DFT results

r2SCAN meta-GGA gives Mg diffusion along the coincidence interface of Ir(111) with Ti-terminated TiN(111) (matched at 16:13 surface cells, rotated by 13.9°, TiN strained by 0.8% and 0.8%) (remark: this method missed its lab check; an idealized interface; metastable, as the host can rebuild around the defect) a Mg_Ir–V_Ir pair migration barrier along [-101] of 2.52 eV and a Mg_Ir–V_Ir pair migration barrier along [1-21] of 2.52 eV.